Computed values

crystal, system, functional, remark, result
amorphous HfO2 with 6.7×10¹⁴ OH/cm², "reaction O-H* + Hf(NMe2)4 → O-Hf(NMe2)3* + HNMe2 (Hf(NMe2)4 = tetrakis(dimethylamido)hafnium) at a full inhibitor layer of (dimethylamino)dimethyl(3,3,3-trifluoropropyl)silane (bound by SiMe2(C2H4CF3)(NMe2) + H* → SiC5H10F3* + C2H7N; 1.7 per nm²), less one molecule per cell,, A = 1.19 nm², P = 10 Pa", transition-state theory on rev-vdW-DF2//r²SCAN+rVV10, "not checked against measurements; from a constrained structure, not a true saddle; one patch of a glass that a learned potential made; the true top may be higher; with estimated vibrations", log10 of the rate constant from the adsorbed state in s⁻¹ at 250 °C 9.4; log10 of the reactive uptake coefficient at 250 °C -4.8
OH-covered wurtzite CoO(0001) (5.7 bridging OH/nm²) as a model for the native oxide on Co, "reaction C6H11* + H2O → C6H12O + H* at a full inhibitor layer of 3-hexyne (bound by hexyne + H* → C6H11*; 2.8 per nm²), simulation cell cross-section 1.40 nm²", HSE06-D3(BJ)//r²SCAN+rVV10, r2SCAN+rVV10 missed its lab check on layers' densities and losses, ΔEr for forming the adsorbed products from the non-interacting reactants -0.01 eV; ΔEr for non-interacting reactants going to non-interacting products 1.11 eV; desorption energy E_des of the gas-phase product 1.12 eV
"hydroxylated monoclinic ZrO2(-111), with 4.5 bridging OH per nm², carrying the product of O-H* + Ru(PhEt)(Et-chd) → O-Ru(PhEt)(Et-chd·H)*", "reaction Ru(PhEt)(Et-chd·H)* + H2 → Ru(Et-chd·H)(H2)* + PhEt (with further changes of bonds, with the co-reactant's H-H bond parted), simulation cell cross-section 1.33 nm²", ωB97M-V//r²SCAN+rVV10, not checked against measurements; other bonds change too, ΔEr for forming the adsorbed products from the non-interacting reactants -0.22 eV; ΔEr for non-interacting reactants going to non-interacting products 0.61 eV; desorption energy E_des of the gas-phase product 0.83 eV
amorphous SiO2 with 4.1 OH per nm², "reaction O-H* + MoO2Cl2 → O-MoO2Cl* + HCl at a full inhibitor layer of (dimethylamino)dimethyl(octyl)silane (bound by SiMe2(nOct)(NMe2) + H* → SiC10H23* + C2H7N; 2.8 per nm²), less one molecule per cell,, 1.45 nm² cell, gas at 10 Pa", transition-state theory on ωB97M-V//r²SCAN+rVV10, not checked against measurements; one patch of a glass that a learned potential made; the reference layer relaxed to a lower form; the slab has a lower form; with estimated vibrations, "Arrhenius activation energy at 400 °C, relative to the adsorbed state 1.06 eV; log10 of the rate constant from the adsorbed state in s⁻¹ at 400 °C 5.3; log10 of the back-reaction rate constant in s⁻¹ at 400 °C 11.2; log10 of the reactive uptake coefficient at 400 °C -7.9"
"Al2O3 (amorphous, 7.2 surface F per nm²)", "bis(ethylbenzene)molybdenum adsorbed, simulation cell cross-section 2.22 nm²", transition-state theory on optB88-vdW//r²SCAN+rVV10, not checked against measurements; a structure isn't fully relaxed; one patch of a glass that a learned potential made; the slab has a lower form, "Arrhenius activation energy for molecular desorption (250 °C) 1.30 eV; 150 °C rate constant for desorption as the intact molecule, as log10(k/s⁻¹) 2.8; 250 °C rate constant for desorption as the intact molecule, as log10(k/s⁻¹) 5.8; 350 °C rate constant for desorption as the intact molecule, as log10(k/s⁻¹) 7.8; 450 °C rate constant for desorption as the intact molecule, as log10(k/s⁻¹) 9.2"
"Si(100)-(2×1), with one OH and one H on each dimer, and every OH on the same side of the row", "reaction Si-H* + Hf(NEtMe)4 → Si-Hf(NEtMe)3* + HNEtMe (Hf(NEtMe)4 = tetrakis(ethylmethylamido)hafnium), 1.18 nm² cell", optB88-vdW//r²SCAN+rVV10, not checked against measurements, ΔEr for forming the adsorbed products from the non-interacting reactants -0.74 eV; ΔEr for non-interacting reactants going to non-interacting products -0.33 eV; desorption energy E_des of the gas-phase product 0.41 eV
bare copper(111), "reaction Ru(tmm)(CO)3 → Ru(CO)3* + tmm* (Ru(tmm)(CO)3 = tricarbonyl(trimethylenemethane)ruthenium) at a full inhibitor layer of 1,2,4-triazole (bound by triazole → C2H2N3* + ½ H2; 5.4 per nm²), simulation cell cross-section 1.48 nm²", optB88-vdW//r²SCAN+rVV10, "not checked against measurements; a lower path may exist; from a constrained structure, not a true saddle; the inhibitors move aside, over an unknown barrier", "transition-state energy relative to the separated reactants 1.50 eV; ΔE‡ (from the adsorbed state) 2.08 eV; ΔE‡ shift of the TS level by the inhibitor (inhibited − uninhibited, best site on each) 1.60 eV"
"disordered RuO2 layer on Ru(0001), with 3.8 OH per nm² (a model of ruthenium's native oxide), carrying the product of O-H* + Ru(tmm)(CO)3 → O-Ru(CO)3(tmm·H)*", "reaction Ru(CO)3(tmm·H)* + H2 → RuH(CO)3(tmm·H)* + H* (with that H on an atom that held the fragment), 1.57 nm² cell, gas at 10 Pa", transition-state theory on r²SCAN+rVV10, not checked against measurements; one patch of a glass that a learned potential made; the reference surface relaxed to a lower form; with estimated vibrations, log10 of the prefactor of the reaction from the adsorbed state in s⁻¹ at 250 °C 11.6; log10 of the rate constant from the adsorbed state in s⁻¹ at 250 °C -1.3
"4H-SiC(0001), with one H on each top Si atom", "reaction RuO4 → RuO3(H)* + O(H)* (in which its Ru-O bond parts, with what it took from the surface in brackets), 0.98 nm² cell, gas at 10 Pa", transition-state theory on rev-vdW-DF2//r²SCAN+rVV10, this method missed its lab check on sticking probabilities; on the hexagonally stacked one of this polytype's two terraces, log10 of the rate constant from the adsorbed state in s⁻¹ at 250 °C 8.2
bare C54 TiSi2(001) surface, "MoCl5 adsorbed on a full inhibitor layer of ethanol (bound by EtOH → C2H5O* + H*; 5.1 per nm²), A = 1.57 nm², P = 10 Pa", transition-state theory on optB88-vdW//r²SCAN+rVV10, "not checked against measurements; the adsorbed precursor is ionized, so this holds only at about one per cell; the slab has a lower form; with estimated vibrations", "lg θeq for molecular adsorption at 400 °C, with no reactions considered -3.0"
pristine Si–Co–Si trilayer-terminated CoSi2(111), "tetrakis(dimethylamido)hafnium adsorbed on a full inhibitor layer of (dimethylamino)trimethylsilane (bound by SiMe3(NMe2) → SiC5H14N* + H*; 2.7 per nm²), less one molecule per cell,, simulation cell cross-section 1.10 nm²", r²SCAN+rVV10, not checked against measurements, ΔE_ads for the molecularly adsorbed state (negative = stable) -1.17 eV
pristine TiN(100), "reaction MoO2Cl2 → MoO2Cl* + Cl* at a full inhibitor layer of octylphosphonic acid (bound by OctPO3H2 → PC8H18O3* + ½ H2; 5.0 per nm²), simulation cell cross-section 1.78 nm²", optB88-vdW//r²SCAN+rVV10, not checked against measurements, ΔEr for forming the adsorbed products from the non-interacting reactants 0.14 eV
hydroxylated (0001) surface of wurtzite ZnO with 5.6 bridging OH groups per nm², "Mo(CO)6 adsorbed, simulation cell cross-section 1.08 nm²", rev-vdW-DF2//r²SCAN+rVV10, not checked against measurements; the polar slab has an unscreened field, ΔE_ads for the molecularly adsorbed state (negative = stable) -0.32 eV
bare ruthenium(0001), "reaction Ru(EtCp)2 → C14H17Ru* + H* (by C-H scission; Ru(EtCp)2 = bis(ethylcyclopentadienyl)ruthenium) at a full inhibitor layer of (dimethylamino)dimethyl(octyl)silane (bound by SiMe2(nOct)(NMe2) → SiC12H28N* + ½ H2; 1.9 per nm²), less one molecule per cell,, A = 1.57 nm², P = 10 Pa", transition-state theory on rev-vdW-DF2//r²SCAN+rVV10, not checked against measurements; the reference layer relaxed to a lower form; with estimated vibrations, "Arrhenius activation energy at 250 °C, relative to the adsorbed state 0.77 eV; log10 of the rate constant from the adsorbed state in s⁻¹ at 250 °C 5.4; log10 of the back-reaction rate constant in s⁻¹ at 250 °C 5.7; log10 of the reactive uptake coefficient at 250 °C -2.7"
"β-Si3N4(0001) with 6.0 OH and 6.0 NH per nm², carrying the product of O-H* + RuCp2 → O-Ru(C5H5)* + CpH", "reaction Ru(C5H5)* + H2 → RuH* + CpH, simulation cell cross-section 1.50 nm²", ωB97M-V//r²SCAN+rVV10, not checked against measurements; the slab has a lower form, ΔEr for non-interacting reactants going to non-interacting products 2.49 eV
"O-precovered W(110) (θ = 0.5 ML, threefold hollows, 2×1 structure)", "reaction MoO2Cl2 → MoO2Cl* + Cl* at a full inhibitor layer of (dimethylamino)trimethylsilane (bound by SiMe3(NMe2) → SiC3H9* + C2H6N*; 1.2 per nm²), simulation cell cross-section 1.70 nm²", optB88-vdW//r²SCAN+rVV10, not checked against measurements, ΔEr for forming the adsorbed products from the non-interacting reactants -2.00 eV
pristine NiAl(110), "MoO2Cl2 adsorbed on a full inhibitor layer of aniline (bound by aniline → C6H6N* + ½ H2; 4.3 per nm²), less one molecule per cell,, A = 0.92 nm², P = 10 Pa", transition-state theory on optB88-vdW//r²SCAN+rVV10, not checked against measurements; with estimated vibrations, "lg θeq for molecular adsorption at 400 °C, with no reactions considered 0.0"
a-MoO3 with 4.1 OH/nm² (Mo native oxide model), "reaction [C6H5N]H* + Ru(EtCp)2 → [C6H5N]Ru(EtCp)* + EtCpH (Ru(EtCp)2 = bis(ethylcyclopentadienyl)ruthenium) at a full inhibitor layer of aniline (bound by aniline + OH* → C6H6N* + H2O; 2.7 per nm²), less one molecule per cell,, simulation cell cross-section 1.46 nm²", optB88-vdW//r²SCAN+rVV10, not checked against measurements; one patch of a glass that a learned potential made, transition-state energy relative to the separated reactants 1.05 eV; ΔE‡ (from the adsorbed state) 2.30 eV; ΔEr for forming the adsorbed products from the non-interacting reactants 0.06 eV
bare rhodium(111), "MoF6 adsorbed, simulation cell cross-section 0.99 nm²", transition-state theory on optB88-vdW//r²SCAN+rVV10, not checked against measurements; its electronic state is in doubt; r2SCAN+rVV10's magnetism here may be an artefact, "Arrhenius activation energy for molecular desorption (250 °C) 0.99 eV; 150 °C rate constant for desorption as the intact molecule, as log10(k/s⁻¹) 3.8; 250 °C rate constant for desorption as the intact molecule, as log10(k/s⁻¹) 6.1; 350 °C rate constant for desorption as the intact molecule, as log10(k/s⁻¹) 7.6; 450 °C rate constant for desorption as the intact molecule, as log10(k/s⁻¹) 8.6"
H-terminated Si0.5Ge0.5(100)-(2×1) (one H per dimer atom), "Si3H8 adsorbed, simulation cell cross-section 1.22 nm²", r²SCAN+rVV10, not checked against measurements; one random arrangement of the alloy, ΔE_ads for the molecularly adsorbed state (negative = stable) -0.45 eV
OH-terminated a-WO3 (4.1 OH/nm²) as a model for tungsten native oxide, "reaction [C4H9O3P]H* + MoO2Cl2 → [C4H9O3P]MoO2Cl* + HCl at a full inhibitor layer of butylphosphonic acid (bound by BuPO3H2 + OH* → PC4H10O3* + H2O; 1.4 per nm²), simulation cell cross-section 1.46 nm²", ωB97M-V//r²SCAN+rVV10, not checked against measurements; one patch of a glass that a learned potential made, transition-state energy relative to the separated reactants -0.08 eV; ΔE‡ (from the adsorbed state) 0.62 eV; ΔEr for forming the adsorbed products from the non-interacting reactants -0.50 eV; ΔEr for non-interacting reactants going to non-interacting products -0.16 eV
bare Mo(110), "MoF6 adsorbed on a full inhibitor layer of (dimethylamino)trimethylsilane (bound by SiMe3(NMe2) → SiC5H14N* + ½ H2; 2.0 per nm²), 1.54 nm² cell, gas at 10 Pa", transition-state theory on optB88-vdW//r²SCAN+rVV10, not checked against measurements; with estimated vibrations, "lg θeq for molecular adsorption at 400 °C, with no reactions considered 0.0"
"β-Mo2N-type W2N(001), tetragonal, bare", "reaction MoO2Cl2 → MoO2Cl* + Cl* at a full inhibitor layer of (dimethylamino)trimethylsilane (bound by SiMe3(NMe2) → SiC5H14N* + ½ H2; 2.0 per nm²), simulation cell cross-section 1.46 nm²", r²SCAN+rVV10, "not checked against measurements; from a constrained structure, not a true saddle; its electronic state is in doubt; the slab has a lower form", "transition-state energy relative to the separated reactants -5.04 eV; ΔE‡ (from the adsorbed state) 1.24 eV; ΔE‡ shift of the TS level by the inhibitor (inhibited − uninhibited, best site on each) 1.45 eV"
hydroxylated hexagonal La2O3(0001) (10.0 OH/nm²), "reaction C6H6N* + H* → aniline at a full inhibitor layer of aniline (bound by aniline + OH* → C6H6N* + H2O; 3.3 per nm²), simulation cell cross-section 1.20 nm²", transition-state theory on rev-vdW-DF2//r²SCAN+rVV10, "r2SCAN+rVV10 missed its lab check on layers' densities and losses; other bonds change too; the slab has a lower form; the surface has many forms, and lower ones may exist", EA (Arrhenius) for volatile product desorption at 250 °C 0.71 eV; common logarithm of k_des in s⁻¹ for the volatile product at 250 °C 11.1
bare Co(0001), "reaction Ru(tmm)(CO)3 → C7H5O3Ru* + H* (by C-H scission; Ru(tmm)(CO)3 = tricarbonyl(trimethylenemethane)ruthenium) at a full inhibitor layer of trimethoxy(propyl)silane (bound by Si(nPr)(OMe)3 → SiC6H15O3* + ½ H2; 1.4 per nm²), 1.47 nm² cell, gas at 10 Pa", transition-state theory on optB88-vdW//r²SCAN+rVV10, "not checked against measurements; from a constrained structure, not a true saddle; the inhibitors move aside, over an unknown barrier; the rate leaves out the wait in a deeper state, so may be far too fast; the top may be a constrained point on the way into the layer; with estimated vibrations", log10 of the rate constant from the adsorbed state in s⁻¹ at 250 °C 7.6
"Cu2O(100) surface bearing 5.6 bridging OH groups per nm², representing the native oxide of copper", "tetrakis(dimethylamido)hafnium adsorbed on a full inhibitor layer of acetic acid (bound by AcOH + OH* → C2H3O2* + H2O; 5.6 per nm²), less one molecule per cell,, simulation cell cross-section 1.43 nm²", rev-vdW-DF2//r²SCAN+rVV10, not checked against measurements, ΔE_ads for the molecularly adsorbed state (negative = stable) -0.39 eV
"AlN(0001), with NH2 on three in four of the top Al atoms and NH3 on the rest, carrying the product of N-H* + MoO2(acac)2 → N-MoO(OH)(acac)2*", "H2 adsorbed, A = 1.00 nm², P = 10 Pa", transition-state theory on HSE06-D3(BJ)//r²SCAN+rVV10, not checked against measurements; the polar slab has an unscreened field; the precursor's own reaction is doubtful; the reference surface relaxed to a lower form, "lg θeq for molecular adsorption at 250 °C, with no reactions considered -7.6"
"a-Si2N2O with NH2, OH and NH surface densities of 1.7, 3.4 and 3.4 nm⁻²", "reaction O-H* + Hf(MeCp)2Me(OMe) → O-Hf(MeCp)2(OMe)* + CH4 (Hf(MeCp)2Me(OMe) = methoxo(methyl)bis(methylcyclopentadienyl)hafnium), simulation cell cross-section 1.18 nm²", r²SCAN+rVV10, one patch of a glass that a learned potential made; the slab has a lower form, H–C separation at the saddle point for the bond that forms 1.49 Å; Hf–O separation at the saddle point for the bond that forms 2.40 Å; dTS(O–H) of the bond cleaved in the reaction 1.10 Å; dTS(Hf–C) of the bond cleaved in the reaction 2.54 Å; minimum possible magnitude of the transition state's imaginary frequency 491 cm⁻¹